First-principles data

SnTi$_2$O$_6$ in P321, #150 | DFT-r2SCAN | Young's modulus of elasticity 273 GPa
AlIn$_3$LiAs$_3$Se$_2$ in Imm2, #44 | r²SCAN+rVV10 | Young's modulus of elasticity 62 GPa
BiHg$_4$Sr$_4$K$_8$Sb$_3$As$_4$ in Pm, #6 | r²SCAN+rVV10 | Young's modulus of elasticity 42 GPa
Ti$_4$BiGd$_3$O$_{14}$ in P2$_1$, #4 | r²SCAN+U | Young's modulus of elasticity 201 GPa
V$_{11}$Ti$_2$Ga$_{11}$O$_{48}$ in P1, #1 | DFT-r2SCAN | Young's modulus of elasticity 211 GPa
Nb$_{12}$Ta$_6$Bi$_4$O$_{13}$ in P4/mmm, #123 | DFT-r2SCAN | Young's modulus of elasticity 205 GPa
Rh$_4$Ru$_7$Li in P$\bar{6}$m2, #187 | DFT-r2SCAN | Young's modulus of elasticity 303 GPa
Ti$_5$B$_4$C$_3$ in P$\bar{3}$m1, #164 | DFT-r2SCAN | Young's modulus of elasticity 529 GPa
Al$_7$O$_{23}$P$_5$ in C2, #5 | DFT-r2SCAN | Young's modulus of elasticity 84 GPa
Bi$_3$La$_{19}$Sr$_5$S$_{29}$ in P1, #1 | DFT-r2SCAN | Young's modulus of elasticity 82 GPa
Ni$_5$Sr$_6$O$_{15}$ in R32, #155 | r²SCAN+U | Young's modulus of elasticity 145 GPa
Ni$_2$TcNb$_5$B$_6$ in Cm, #8 | DFT-r2SCAN | Young's modulus of elasticity 461 GPa
Pt$_{16}$Pd$_4$As$_5$Se$_{11}$ in P1, #1 | DFT-r2SCAN | Young's modulus of elasticity 123 GPa